First-principles data

Task: estimate the optB88-vdW//rev-vdW-DF2 result for the reaction cyclo[CH(SiH2)CHCHCHCH]* → (Cp)* + SiH2* on Si-terminated C49-TiSi2(021) (axes a < c < b) (remark: not checked against measurements).
Answer: ΔEr (each adsorbed species calculated separately) -0.03 eV

Task: estimate the optB88-vdW//rev-vdW-DF2 result for the reaction CH3NCH2* → CH3NCH* + H* on Al-terminated Al3Ti(110) (remark: not checked against measurements).
Answer: ΔEr (each adsorbed species calculated separately) 0.19 eV

Task: estimate the optB88-vdW//rev-vdW-DF2 result for the MoSi2(10-11) surface reaction SiFI3* → SiFI2* + I* (hexagonal crystal structure, Si-terminated slab) (remark: not checked against measurements; an adsorbate has partly split; the surface itself rearranges).
Answer: ΔEr (each adsorbed species calculated separately) -1.30 eV

Q: What does HSE06-D3(BJ)//r²SCAN+rVV10 give for the reaction H(g) + H* → H2(g) (abstraction by a radical) at a surface Si atom that is rebonded to a step on H/Si(001)-(2×1) with rebonded SB-type steps (lateral cell area of 4.73 nm²) (remark: not checked against measurements)?
A: The reaction energy from separated reactants to separated products is -1.08 eV, the pre-desorption reaction energy, from separated reactants to adsorbed products is -1.12 eV and the desorption energy of the gaseous product is 0.04 eV.

Task: estimate the r²SCAN on r²SCAN+rVV10 geometries result for the reaction Si-H + H2O → Si-OH + H2 of one molecule with one Si-H bond in hydrogenated amorphous silicon carbonitride (a-SiCN:H, 21 at.% H, Si46N32C26H28 cell) (at one 1.49 Å bond picked for a low transition state and for a low product, with the attacked Si bonded to 1 H and 3 N, and the leaving H to 1 Si) (remark: the same calculation in r2SCAN+rVV10 missed its lab check on reaction energies; the glass is a bond-switching model; this glass's gap and easiest reactions may be those of defects).
Answer: net reaction energy (zero at infinitely separated molecule and glass, byproduct evolved as free gas, exothermic negative) -1.26 eV

Task: estimate the r²SCAN+rVV10//rev-vdW-DF2 result for the reaction cyclo[CCCHCHCHCH]* → cyclo[CCCCHCHCH]* + H* on Mo(321) (remark: not checked against measurements).
Answer: ΔEr (each adsorbed species calculated separately) -0.18 eV

Task: estimate the optB88-vdW//rev-vdW-DF2 result for the reaction WO2Cl* → WO2* + Cl* on Si-terminated tetragonal WSi2(112) (remark: this method puts whole depositions too far uphill; the surface itself rearranges).
Answer: ΔEr (each adsorbed species calculated separately) -0.08 eV

Q: What does rev-vdW-DF2 give for the conversion of (acac)Al(N(CH3)2)2* to (acac)Al(N(CH3)2)* plus N(CH3)2* on NiAl(110) terminated by both Al and Ni atoms (acac: acetylacetonate) (remark: this method puts whole depositions too far uphill)?
A: The ΔEr (each adsorbed species calculated separately) is -0.13 eV.